{"compound": "Mg2N4WZn", "space_group": "Pmn21, #31", "method": "DFT (PBEsol)", "magnetic moment per atom [μB/atom]": 0.00}